Calculated properties

Within SevenNet-0 (machine-learned potential), a (110) slab of Sb1 Ta1 Ti2 (space group P4/mmm) (7.3 Å thick layer) is found to have a surface energy of 1.2 J m⁻².